r²SCAN+SOC gives a (100)-oriented SrMg6La5 surface (Immm, No. 71) (8.3 Å thick layer) a density of states within about 0.2 eV of the Fermi level of 1.054 states/eV per atom. optB88-vdW predicts that Sc2SnN (R-3m, No. 166) has a density of states within about 0.2 eV of the Fermi level of 0.289 states/eV per atom and a mean Fermi velocity of 5.336 10⁵ m/s. optB86b-vdW gives a (001) thin film of TiNiAl2 (around 12 Å in thickness, indices relative to the ordered structure's axes) a density of states within about 0.2 eV of the Fermi level of 0.792 states/eV per atom. rev-vdW-DF2 gives the (100) surface of YTiNbIr2 (I-4m2) (8.6 Å film) a density of states within about 0.2 eV of the Fermi level of 1.002 states/eV per atom. HSE06 gives La5NS4 (R-3m, No. 166) a density of states within about 0.2 eV of the Fermi level of 0.380 states/eV per atom. PBEsol gives the (110) surface of YPdAuIn (F-43m) (7.2 Å film) a density of states within about 0.2 eV of the Fermi level of 0.454 states/eV per atom. r2SCAN predicts that a (100)-oriented NpPd2Ge2 surface (I4/mmm, No. 139) (4.1 Å thick layer) has a density of states within about 0.2 eV of the Fermi level of 0.735 states/eV per atom, a spin polarisation near the Fermi level of 5.42 % and a largest spin moment on one atom of 3.787 μB. PBEsol gives the (11-20) surface of BaCuZn2 (R3m) (6.5 Å film) a density of states within about 0.2 eV of the Fermi level of 0.449 states/eV per atom. r²SCAN+D3(BJ) predicts that a (100)-oriented Mg2ScZn surface (I4/mmm, No. 139) (6.8 Å thick layer) has a density of states within about 0.2 eV of the Fermi level of 0.818 states/eV per atom. r2SCAN predicts that a (100)-oriented Ti3MoN2 surface (C2/m, No. 12) (4.2 Å thick layer) has a density of states within about 0.2 eV of the Fermi level of 0.671 states/eV per atom. PBEsol predicts that Hf4ZrRh (P4/mmm, No. 123) has a density of states within about 0.2 eV of the Fermi level of 1.033 states/eV per atom, a shear modulus (Hill average) of 50.87 GPa, a Young's modulus (Hill average) of 134.5 GPa, an elastic constant C11 of 205.1 GPa, an elastic constant C12 of 84.05 GPa and an elastic constant C13 of 105.0 GPa. PBEsol gives a (11-20)-oriented FePd3 surface (R-3m, No. 166) (5.4 Å thick layer) a density of states within about 0.2 eV of the Fermi level of 1.198 states/eV per atom, a spin polarisation near the Fermi level of -27.24 % and a largest spin moment on one atom of 3.188 μB. v2-sregTM predicts that a (110)-oriented Li2PtAl surface (F-43m, No. 216) (10.6 Å thick layer) has a density of states within about 0.2 eV of the Fermi level of 0.350 states/eV per atom. HSEsol gives a (100)-oriented Pd5Sn surface (C2/m, No. 12) (8.3 Å thick layer) a density of states within about 0.2 eV of the Fermi level of 0.498 states/eV per atom. PBEsol predicts that the (100) surface of Sc2Pt5Zn (Pbam) (11.1 Å film) has a density of states within about 0.2 eV of the Fermi level of 0.355 states/eV per atom. HSEsol predicts that a (10-10)-oriented Sr2NiCu surface (P63/mmc, No. 194) (3.6 Å thick layer) has a density of states within about 0.2 eV of the Fermi level of 0.505 states/eV per atom.